DFT results

the (100) CuPtSc surface [No. 107] (d_slab = 8.4 Å) was studied in MVS, where its calculated Eg equals 0.00 eV.
the (001) CoGeSc2Si surface [No. 12] (d_slab = 8.3 Å) was studied in MACE-MPA-0 (machine-learned potential), where its surface formation energy equals 1.19 J m⁻².
The (100) surface of Ni4Cu3Zn [I4/mmm] (7.9 Å film) was studied in HSE06 (remark: doubtful), where its average DOS within approximately ±0.2 eV of the Fermi level equals 0.403 states/eV per atom.
Zn substituting for Au in AuCuF6 [R-3] (1 in 4) was studied in LAK (remark: doubtful: a missing or small moment may come from starting with too little spin, or none), where its net magnetic moment of the simulation cell (spin only) equals 0.001 Bohr magnetons and its largest atomic spin magnetic moment equals 0.001 Bohr magnetons.
the (001) Au8CuIn2 surface [No. 71] (d_slab = 11.8 Å) was studied in HISS, where its average DOS within approximately ±0.2 eV of the Fermi level equals 0.302 states/eV per atom.
Fe_{Ga} (site 2 of 3) in AlAs7Ga3In3 [No. 8] (substitution level 1/9) was studied in HSE06, where its calculated largest gap near EF equals 0.927 eV, its calculated ε(lowest unoccupied) − ε(highest occupied) equals 0.927 eV, its net magnetic moment of the simulation cell (spin only) equals 5 Bohr magnetons and its largest atomic spin magnetic moment equals 3.750 Bohr magnetons.
Neutral Sn_{Si} (site 2 of 9) in Si9Sn7 [No. 8] (48-atom supercell, Si-rich conditions) was studied in LDA (remark: doubtful: it includes the strain energy of another functional's geometry), where its formation energy equals -0.48 eV.
Within r2SCAN, Pt3VZn5 [No. 44] is found to have a mean atomic volume of 14.2 Å³ per atom.
Within PBEsol, CNNbTa [No. 156] is found to have an average DOS within approximately ±0.4 eV of the Fermi level of 0.505 states/eV per atom.
CdHg3S2SeTe [No. 38] was studied in r2SCAN, where its mean separation ⟨d⟩ between selenium and its 4 closest neighbors equals 2.691 Å.
Within WC, MnOsTaV [No. 139] is found to have an average DOS within approximately ±0.4 eV of the Fermi level of 1.089 states/eV per atom.
Ge substituting for Si (6-fold site) in BaAu6Si8 [R-3] (1 in 16) was studied in rev-vdW-DF2 (remark: doubtful: it includes the strain energy of another functional's geometry), where its energy of substitution equals 0.23 eV.
Neutral Re_{Mo} in Mo2ReTe8V [No. 44] (24-atom host supercell) was studied in PBEsol+DMFT, where its highest long-lived on-site d-electron moment in the paramagnetic (PM) phase equals 0.229 Bohr magnetons and its largest instantaneous d-shell moment m_inst equals 1.942 Bohr magnetons.
InBiS2 [C2/m] was studied in r2SCAN+SOC, where its average DOS within approximately ±0.2 eV of the Fermi level equals 0.169 states/eV per atom.
Within HSE06, neutral Pt_{La} (next to 7 Pt) in AuLa4Pt3 [No. 25] (32-site supercell, all Δμ = 0 relative to the elemental phases) (remark: doubtful: it includes the strain energy of another functional's geometry) is found to have a formation energy of 1.94 eV.
Within MGGAC, Bi2La3Te [No. 71] is found to have an average DOS within approximately ±0.4 eV of the Fermi level of 0.381 states/eV per atom.